DFT results

- B1 Ca1 Os1 (space group P4/nmm, No. 129): PBEsol formation energy from the elements -0.18 eV per atom